Within r²SCAN+rVV10 with HSE06 band edges, CuAl2(110) on CaS(100) (remark: this method failed a lab check: a barrier's change between two metals on one substrate) is found to have a ΦBn of 0.839 eV and a ΦBp of 2.56 eV.